DFT results

Task: estimate the PET-MAD-S 1.6 (machine-learned potential) result for GaGeP [P3m1].
Answer: G_VRH 44.95 GPa, Hill-averaged Young's modulus 111.7 GPa, elastic constant C11 139.5 GPa, elastic constant C12 43.61 GPa, elastic constant C13 33.27 GPa and elastic constant C33 152.3 GPa

Q: What does GGA-PBEsol give for magnesium hafnate (MgHfO3) [R32]?
A: The G_VRH is 87.54 GPa, the Hill-averaged Young's modulus is 221.0 GPa, the elastic constant C11 is 255.5 GPa, the elastic constant C12 is 127.2 GPa and the elastic constant C13 is 64.40 GPa.

Task: estimate the GGA-PBEsol result for magnesium tantalate (MgTa2O6) [Amm2].
Answer: G_VRH 17.18 GPa, Hill-averaged Young's modulus 47.00 GPa, ν_H 0.368, longitudinal wave velocity of the polycrystalline aggregate 3.975 km/s and polycrystalline transverse sound velocity 1.818 km/s

Q: What does PET-MAD-S 1.6 (machine-learned potential) give for MoTi3Hf2N6 [P-3m1]?
A: The G_VRH is 126.4 GPa, the Hill-averaged Young's modulus is 323.2 GPa, the elastic constant C11 is 383.1 GPa, the elastic constant C12 is 133.5 GPa, the elastic constant C13 is 195.4 GPa and the elastic constant C33 is 384.0 GPa.